Simulation summary

We ran G0W0@r²SCAN on SnGa2Te (No. 122) (start: r²SCAN, carriers: holes) and found that its single-shot GW effective mass of holes in the lightest direction is 0.37 m_0, its maximum directional hole effective mass (G₀W₀) is 0.38 m_0, its assured valence-band density of states effective mass in the G0W0 approximation is 0.50 m_0, its G₀W₀ valence-band complexity factor is 1.6 and its assured Fermi surface complexity factor for holes from G0W0 is 1.6.
We ran G0W0@HSE06 on IrRhSe3 (No. 148) (start: HSE06, carriers: holes) and found that its single-shot GW effective mass of holes in the lightest direction is 0.48 m_0, its maximum directional hole effective mass (G₀W₀) is 0.58 m_0, its assured valence-band density of states effective mass in the G0W0 approximation is 0.47 m_0, its G₀W₀ valence-band complexity factor is 0.8 and its assured Fermi surface complexity factor for holes from G0W0 is 0.8.
We ran G0W0@r²SCAN on ordered W0.5Mo0.5S4 (No. 1) (start: r²SCAN, carriers: holes) and found that its single-shot GW effective mass of holes in the lightest direction is 0.34 m_0, its assured valence-band density of states effective mass in the G0W0 approximation is 0.66 m_0, its G₀W₀ valence-band complexity factor is 1.3 and its assured Fermi surface complexity factor for holes from G0W0 is 1.3.
When Tl2Si2O5 (No. 60) (start: r²SCAN, carriers: holes) is calculated with G0W0@r²SCAN, the single-shot GW effective mass of holes in the lightest direction is 0.63 m_0, the maximum directional hole effective mass (G₀W₀) is 4.46 m_0, the assured valence-band density of states effective mass in the G0W0 approximation is 1.18 m_0, the G₀W₀ valence-band complexity factor is 1.3 and the assured Fermi surface complexity factor for holes from G0W0 is 1.3.